harmonic transition-state theory on rev-vdW-DF2 gives the reaction cyclo[C(CHCH2)CHCHCHCH]* + O* → cyclo[C(CHCH)CHCHCHCH]* + OH* on Ru(10-11) (remark: this method missed its lab check on barriers) a 200 °C forward rate constant per site at unit coverages, log10(k/s⁻¹) of 0.3, a 300 °C forward rate constant per site at unit coverages, log10(k/s⁻¹) of 2.5, a 400 °C forward rate constant per site at unit coverages, log10(k/s⁻¹) of 4.1 and a log₁₀(k_−1/s⁻¹), reverse step, per site with θ = 1 for each reacting adsorbate, T = 300 °C of 4.9.